At the r2SCAN+rVV10 level, PdNi₂Te₃ (P2₁/m, no. 11) shows a reflectivity (450 nm) of 42 %, a reflectivity (550 nm) of 53 %, a reflectivity (633 nm) of 60 % and a reflectivity (650 nm) of 61 %.
At the r2SCAN level, Ni₂LuLaSi₄ (Amm2, no. 38) shows a reflectivity (450 nm) of 46 %, a reflectivity (550 nm) of 48 %, a reflectivity (633 nm) of 50 % and a reflectivity (650 nm) of 50 %.
At the r2SCAN level, MoWTa (I4mm, no. 107) shows a reflectivity (450 nm) of 54 %, a reflectivity (550 nm) of 53 %, a reflectivity (633 nm) of 57 % and a reflectivity (650 nm) of 57 %.
According to r2SCAN, Pd8Pt2Bi (C2/m) has a reflectivity (450 nm) of 62 %, a reflectivity (550 nm) of 66 %, a reflectivity (633 nm) of 69 % and a reflectivity (650 nm) of 70 %.
According to r2SCAN, Y5Zn2Sn (I4/mcm) has a reflectivity (450 nm) of 41 %, a reflectivity (550 nm) of 39 %, a reflectivity (633 nm) of 52 % and a reflectivity (650 nm) of 54 %.
According to r2SCAN, SnAl₅SrBa₄ (P6̄m2, no. 187) has a reflectivity (450 nm) of 47 %, a reflectivity (550 nm) of 51 %, a reflectivity (633 nm) of 52 % and a reflectivity (650 nm) of 53 %.
At the r2SCAN level, In₄ZnAg₃Ba₂ (P4̄m2, no. 115) shows a reflectivity (450 nm) of 49 %, a reflectivity (550 nm) of 67 %, a reflectivity (633 nm) of 68 % and a reflectivity (650 nm) of 68 %.
According to r2SCAN, AgPt₂Mg₃ (P4/mmm, no. 123) has a reflectivity (450 nm) of 64 %, a reflectivity (550 nm) of 68 %, a reflectivity (633 nm) of 74 % and a reflectivity (650 nm) of 75 %.
According to r2SCAN, AlMgYCa (P4mm, no. 99) has a reflectivity (450 nm) of 53 %, a reflectivity (550 nm) of 54 %, a reflectivity (633 nm) of 57 % and a reflectivity (650 nm) of 57 %.
According to r2SCAN, HfGa2 (Cmmm) has a reflectivity (450 nm) of 56 %, a reflectivity (550 nm) of 55 %, a reflectivity (633 nm) of 56 % and a reflectivity (650 nm) of 55 %.
At the r2SCAN level, PtSc₂Ge (P2₁/m, no. 11) shows a reflectivity (450 nm) of 43 %, a reflectivity (550 nm) of 51 %, a reflectivity (633 nm) of 53 % and a reflectivity (650 nm) of 54 %.
According to r2SCAN, AuIr₄La₈ (R3̄m, no. 166) has a reflectivity (450 nm) of 35 %, a reflectivity (550 nm) of 37 %, a reflectivity (633 nm) of 52 % and a reflectivity (650 nm) of 53 %.
At the r2SCAN level, Pt₆Pd₂LaCaB₂ (P6/mmm, no. 191) shows a reflectivity (450 nm) of 55 %, a reflectivity (550 nm) of 58 %, a reflectivity (633 nm) of 58 % and a reflectivity (650 nm) of 58 %.
At the r2SCAN level, Sr2Al3Si (Pmm2) shows a reflectivity (450 nm) of 41 %, a reflectivity (550 nm) of 46 %, a reflectivity (633 nm) of 45 % and a reflectivity (650 nm) of 43 %.
According to r2SCAN, In₂Ag₄Ba₃ (C2/m, no. 12) has a reflectivity (450 nm) of 49 %, a reflectivity (550 nm) of 55 %, a reflectivity (633 nm) of 61 % and a reflectivity (650 nm) of 61 %.
At the r2SCAN level, V-phase Ni₄Ti₄Si₇ shows a reflectivity (450 nm) of 44 %, a reflectivity (550 nm) of 50 %, a reflectivity (633 nm) of 52 % and a reflectivity (650 nm) of 52 %.